First-principles data

Formula  Space group  System  Functional  Theoretical smallest direct gap [eV]
ZrSn2S4Se2  #8  ε_[010] = +2.4%, uniaxial  LDA  0.712